the TaNbN (100) surface in P4/nmm (film 7.8 angstroms in thickness) was studied in DFT-PBEsol, where its avg. NN distance r_NN equals 2.115 Å, its slab thickness between the outermost nuclei equals 6.520 Å and its shortest nearest-neighbor distance equals 1.999 Å.
Li3N-type Na3N was studied in DFT-PBEsol, where its density of states within about 0.4 eV of the Fermi energy equals 0.143 states/eV per atom.